Computed values

Si₂CGe (100) surface (space group Pmn2₁), 6.8 Å slab by DFT-PBEsol -> surface formation energy 1.26 J/m2
IrPdGe₂ (010) surface (space group Pmc2₁), 12.4 Å slab by DFT-PBEsol -> surface formation energy 1.70 J/m2
WCu₅ (101̄0) surface (space group P6₃22), 7.7 Å slab by DFT-PBEsol -> surface formation energy 2.35 J/m2
titanium(IV) oxide (010) surface (space group Pnma), 7.5 Å slab by DFT-PBEsol -> surface formation energy 0.44 J/m2 [measured: TiO2 (rutile, P42/mnm): mean surface energy 2.2 J/m² (calorimetry)]
Sr3CrN3 (space group P63/m), (0001) surface, 13.1 Å film by MACE-MPA-0 (machine-learned potential) -> surface formation energy 0.54 J/m2
wurtzite cadmium(II) sulfide (101̄0) surface (space group P6₃mc), 10.7 Å slab by DFT-PBEsol -> surface formation energy 0.39 J/m2
InGa₂N₃ (100) surface (space group Cmc2₁), 15.0 Å slab by DFT-PBE -> surface formation energy 1.51 J/m2
rock-salt zinc monoxide (110) surface, 6.1 Å slab by DFT-PBEsol (remark: doubtful: it includes the strain energy of another functional's geometry) -> surface formation energy 1.51 J/m2